As2 Ca4 S1 (space group I-42d) by r²SCAN => rms displacement along one axis at 0 K (Ca) 0.054 Å, rms displacement along one axis at 0 K (As) 0.043 Å, rms displacement along one axis at 0 K (S) 0.060 Å
B1 Bi1 S4 Sn1 (space group P2$_{1}$) by r2SCAN+rVV10 and r2SCAN => electron Frohlich coupling 1.67, electron polaron binding 34 meV, electron polaron mass 0.69 m_e, hole Frohlich coupling 3.13, hole polaron binding 66 meV, mean longitudinal polar phonon 20 meV
three-layer Aurivillius La$_{2}$Bi$_{2}$Ti$_{3}$O$_{12}$, positive charge carriers (holes) by r2SCAN+SOC => Seebeck coefficient at 600 K (doping 1e+18 per cm³) 801 μV/K, Seebeck coefficient at 600 K (doping 1e+19 per cm³) 603 μV/K, Seebeck coefficient at 600 K (doping 1e+20 per cm³) 407 μV/K, Seebeck coefficient at 600 K (doping 1e+21 per cm³) 222 μV/K
CsSbS2 (space group P21/c) by r2SCAN+rVV10 and r2SCAN => electron Frohlich coupling 3.51, electron polaron binding 71 meV, mean longitudinal polar phonon 20 meV
Cs2Li14Pb3O14 (space group Immm), electrons by HSE06+SOC => highest power factor over relaxation time (300 K) 3.1 ×10¹⁰ W/(m K² s), highest power factor over relaxation time (600 K) 8.4 ×10¹⁰ W/(m K² s), highest power factor over relaxation time (900 K) 14 ×10¹⁰ W/(m K² s)
infinite-layer LaNiO$_{2}$, at 300 K by r2SCAN+U => lattice thermal conductivity 6.9 W/(m K), isotopically pure lattice thermal conductivity 7.0 W/(m K), lattice thermal conductivity in 100 nm grains 5.5 W/(m K), lattice thermal diffusivity 2.5 mm²/s, isochoric heat capacity 2.70 MJ/(m³ K), heat capacity weighted anharmonic linewidth percent of frequency 3.5
Ag1 S3 Ta1 (space group Cmcm) by r2SCAN+SOC (remark: The undoped crystal's own electrons and holes change the coefficient by 10 μV/K or more up to 10¹⁹ per cm³ at 300 K, up to 10²⁰ at 600 K and up to 10²⁰ at 900 K, and the second set's often at heavier doping and lower temperature too. Those values hang on the gap, and on giving electrons and holes the same relaxation time. r2SCAN usually makes a gap too narrow. HSE06 gives these bands a gap of 0.41 eV) => undoped conductivity over relaxation time (a, 300 K) 0.44 ×10¹⁸ per Ω m s, undoped conductivity over relaxation time (a, 600 K) 1.4 ×10¹⁸ per Ω m s, undoped conductivity over relaxation time (a, 900 K) 2.7 ×10¹⁸ per Ω m s, undoped conductivity over relaxation time (b, 300 K) 0.45 ×10¹⁸ per Ω m s, undoped conductivity over relaxation time (b, 600 K) 1.5 ×10¹⁸ per Ω m s, undoped conductivity over relaxation time (b, 900 K) 3.0 ×10¹⁸ per Ω m s
monoclinic copper germanium sulfide by r²SCAN => band edge's slope at 300 K (valence edge at a fixed lattice) -0.06 meV/K, band edge's zero point shift (valence edge at a fixed lattice) 6 meV, band edge's shift at 300 K (valence edge at a fixed lattice) -12 meV
CdBeSe2 (space group Pna21) by r²SCAN => percent change of axes for 1 percent of volume (a) 0.38, percent change of axes for 1 percent of volume (b) 0.31, percent change of axes for 1 percent of volume (c) 0.31
Cu2Ga2Se3S (space group C2) by HSE06+SOC => undoped carriers of each sign (900 K) 2e+15 per cm³
B2 Fe1 Rh5 Sc2 (space group P4/mbm) by PBEsol => resistivity at 300 K 38.0 μΩ cm
B1 cadmium selenide by r2SCAN+SOC (remark: The undoped crystal's own electrons and holes change the coefficient by 10 μV/K or more up to 10²⁰ per cm³ at 300 K, up to 10²¹ at 600 K and up to 10²¹ at 900 K, and the second set's often at heavier doping and lower temperature too. Those values hang on the overlap, and on giving electrons and holes the same relaxation time. r2SCAN can close a real gap. HSE06 gives these bands a gap of 0.27 eV) => undoped Seebeck coefficient (300 K) 25 μV/K, undoped Seebeck coefficient (600 K) 22 μV/K, undoped Seebeck coefficient (900 K) 17 μV/K
Ag3 Mg2 O6 Pt1 (space group C2/m), at 600 K by r²SCAN (remark: metallic, and in good metals electrons carry most of the heat; the lattice part leaves out scattering by electrons, so may be too high) => lattice thermal conductivity within one 100 nm grain (a) 3.9 W/(m K), lattice thermal conductivity within one 100 nm grain (b) 3.6 W/(m K), lattice thermal conductivity within one 100 nm grain (c) 6.0 W/(m K)
As2 O6 Sr1 (space group P6$_{3}$/mcm), at 600 K by r²SCAN => median speed (heat carriers along the worst direction) 2.4 km/s, median lifetime (heat carriers along the worst direction) 8.6 ps
La6 O2 Sn3 (space group I4/mmm) by PBEsol+SOC => superconducting temperature at other mu star (0.10) 0.00 K, superconducting temperature at other mu star (0.16) 0.00 K
YSc5N6 (space group C2/m) by r²SCAN => mean on site force constant (Y) 285 N/m, mean on site force constant (Sc) 218 N/m, mean on site force constant (N) 184 N/m